First-principles data

When the point defect O<sub>Ge</sub> in zincblende GeSi in F-43m, no. 216 (ordered model, neutral, O relaxed off the site, like an interstitial beside a vacancy) is calculated with HSE06 (partly with r²SCAN force constants) + T-matrix and Boltzmann transport (remark: the same calculation in r2SCAN missed its lab check; from a small supercell, whose images affect the defect strongly; the real, disordered material conducts heat much less well), the threshold defect concentration (lowering the lattice thermal conductivity at 300 K by 10%) is 1.3e+18 cm⁻³ and the threshold defect concentration (lowering the lattice thermal conductivity at 300 K by 50%) is 2.1e+19 cm⁻³.